Calculated properties

compound & system & functional & remark & initial-state O 1s core-level binding energy shift relative to the O average in the defect-free film [eV] & initial-state O 1s core-level binding energy shift relative to the same atom in the defect-free structure [eV] \\
\hline
amorphous InGaZnO4 (a-InGaZnO4) & O atom (bonded to 1 Ga and 2 Zn; 3.26 Å from the defect) at an O vacancy (charge +2; the missing O was bonded to 1 Ga and 2 Zn; nearest metals Zn at 1.9 Å, Ga at 2.1 Å, Zn at 2.6 Å, Zn at 2.8 Å and Zn at 3.3 Å) & r²SCAN & not checked against measurements; a learned potential made the glass; without the cell's charged background, about 0.2 eV higher per unit of positive charge; with the core hole its sign may differ & -0.12 & 0.29 \\